At the r²SCAN level, an O atom (of a hydroxyl; neighbours In at 2.19 Å (which has 6 O), In at 2.19 Å (6 O), In at 2.42 Å (3 O); H at 0.983 Å; 0.98 Å from the defect) at interstitial H (charge -1; as a hydroxyl; nearest metals In at 2.6 Å, In at 2.7 Å, Ga at 2.8 Å, In at 2.8 Å and In at 3.0 Å) in amorphous InGaZnO4 generated with a cooling rate of 270 K/ps (remark: such values missed their lab check; a learned potential made the glass; metals trap two of the electrons, and in HSE06 such forms are almost never as stable as charge +1; includes a lasting rearrangement of the glass) shows a quadrupole coupling C_Q of ¹⁷O of -5.60 MHz and a field-gradient asymmetry η of 0.79.